{"formula": "CrAsS3", "sg": "Pnma, orthorhombic", "xc": "r²SCAN+rVV10", "absolute value of eQV_zz/h at the arsenic nucleus [MHz]": 129, "max. NQR freq. (As) [MHz]": 64.3}
{"formula": "Sr7GeN6", "sg": "Pbcn, orthorhombic", "xc": "r2SCAN meta-GGA", "average Bader volume of Sr [Å³]": 18.8, "average Bader volume of Ge [Å³]": 9.9, "average Bader volume of N [Å³]": 20.2}
{"formula": "Cs2NpB2O7", "sg": "C2/c, monoclinic", "xc": "r2SCAN meta-GGA", "size of the spin moment per neptunium atom with spin-orbit interaction included [Bohr magnetons]": 0.79, "total spin mag. moment incl. SO coupling [μB per formula unit]": 0.95}
{"formula": "MnPd12Sn3", "sg": "P4/mmm, tetragonal", "xc": "r2SCAN meta-GGA", "ρλ along the worst axis [×10⁻¹⁶ Ω m²]": 28.2, "transport spin polarization [%]": 12}
{"formula": "Ba4BiS2", "sg": "Cmcm", "xc": "r²SCAN+rVV10", "electron count per formula unit in the interstitial region": 0.18}
{"formula": "SbN2Te2", "sg": "C2/m, monoclinic", "xc": "r²SCAN+rVV10", "real part of the relative permittivity at 633 nm": 8.5, "imaginary part of the dielectric constant at a wavelength of 633 nm": 2.8}
{"formula": "Bi14MoO24", "sg": "P1, triclinic", "xc": "r2SCAN meta-GGA", "electron effective mass in a direction tilted 13 degrees from the perpendicular to the ab plane [m0]": 0.83, "electron effective mass along a direction 13° from [1−10] [m0]": 1.4, "electron effective mass along a direction 6° from [110] [m0]": 3.0}
{"formula": "BaSr2Zn6", "sg": "P6/mmm, hexagonal", "xc": "r2SCAN meta-GGA", "Ba 5p orbital occupancy per atom": 6.0, "centroid of the occupied Ba 5p PDOS (EF = 0) [eV]": -13.79, "Zn 3d orbital occupancy per atom": 10, "centroid of the occupied Zn 3d PDOS (EF = 0) [eV]": -7.35}